DFT results

HfFe4B2 (space group P4_2/mnm, no. 136)
functional: DFT (r2SCAN)
width of hyperbolic range: 0.00 eV
mean interband ε2 from 800 to 2500 nm: 42

La2Au4GaAl3 (space group P-4m2)
functional: DFT (r2SCAN)
width of hyperbolic range: 0.00 eV
mean interband ε2 from 800 to 2500 nm: 31

Y8SiSe4S3 (space group R-3m)
functional: DFT (r2SCAN)
width of hyperbolic range: 0.00 eV
mean interband ε2 from 800 to 2500 nm: 15

Ca2Cu3 (space group Immm, no. 71)
functional: DFT (r2SCAN)
width of hyperbolic range: 0.00 eV
mean interband ε2 from 800 to 2500 nm: 32

Cu5Zn4Ga (space group P4/mmm, no. 123)
functional: DFT (r2SCAN)
width of hyperbolic range: 0.00 eV
mean interband ε2 from 800 to 2500 nm: 9.9

MgCoGa (space group Imma)
functional: DFT (r2SCAN)
width of hyperbolic range: 0.00 eV
mean interband ε2 from 800 to 2500 nm: 30

Y4Ir2Cu (space group R-3m)
functional: DFT (r2SCAN)
width of hyperbolic range: 0.00 eV
mean interband ε2 from 800 to 2500 nm: 22

SrCu5Ga2 (space group Immm, no. 71)
functional: DFT (r2SCAN)
width of hyperbolic range: 0.00 eV
mean interband ε2 from 800 to 2500 nm: 43

Zr2V3Ru (space group P6_3/mmc, no. 194)
functional: DFT (r2SCAN)
width of hyperbolic range: 0.00 eV
mean interband ε2 from 800 to 2500 nm: 58

NiAs-type MoN (space group P63/mmc)
functional: DFT (r2SCAN)
width of hyperbolic range: 0.00 eV
mean interband ε2 from 800 to 2500 nm: 27

Y6Ir5Zn (space group Immm)
functional: DFT (r2SCAN)
width of hyperbolic range: 0.00 eV
mean interband ε2 from 800 to 2500 nm: 51

La5NiAu2 (space group Pbam, no. 55)
functional: DFT (r2SCAN)
width of hyperbolic range: 0.00 eV
mean interband ε2 from 800 to 2500 nm: 47

Ba2IrPd3Sb4 (space group P-4m2, no. 115)
functional: DFT (r2SCAN)
width of hyperbolic range: 0.06 eV
mean interband ε2 from 800 to 2500 nm: 27

Ni4CuSb (space group C2/m)
functional: DFT (r2SCAN)
width of hyperbolic range: 0.00 eV
mean interband ε2 from 800 to 2500 nm: 36

PaHCl (space group R-3m, no. 166)
functional: r2SCAN+rVV10
width of hyperbolic range: 0.06 eV
mean interband ε2 from 800 to 2500 nm: 19

Sr2RhIrSi2 (space group P-4m2, no. 115)
functional: r2SCAN+rVV10
width of hyperbolic range: 0.00 eV
mean interband ε2 from 800 to 2500 nm: 17

Ca2Ir2ZnSn3 (space group Cm, no. 8)
functional: DFT (r2SCAN)
width of hyperbolic range: 0.00 eV
mean interband ε2 from 800 to 2500 nm: 29

Ca2Ni4SnAs3 (space group P-4m2)
functional: DFT (r2SCAN)
width of hyperbolic range: 0.00 eV
mean interband ε2 from 800 to 2500 nm: 27

Ni8As2P (space group Immm, no. 71)
functional: DFT (r2SCAN)
width of hyperbolic range: 0.00 eV
mean interband ε2 from 800 to 2500 nm: 48

Y3Cu2Ga (space group P4/mmm, no. 123)
functional: DFT (r2SCAN)
width of hyperbolic range: 0.00 eV
mean interband ε2 from 800 to 2500 nm: 32

LaCu10In (space group Pmmm, no. 47)
functional: DFT (r2SCAN)
width of hyperbolic range: 0.00 eV
mean interband ε2 from 800 to 2500 nm: 54

LaAu2In4 (space group Pnma, no. 62)
functional: DFT (r2SCAN)
width of hyperbolic range: 0.00 eV
mean interband ε2 from 800 to 2500 nm: 45

CeEuCo4Si4 (space group P4/mmm, no. 123)
functional: DFT (r2SCAN)
width of hyperbolic range: 0.00 eV
mean interband ε2 from 800 to 2500 nm: 34

RuRh2Pd2 (space group P-3m1, no. 164)
functional: DFT (r2SCAN)
width of hyperbolic range: 0.00 eV
mean interband ε2 from 800 to 2500 nm: 100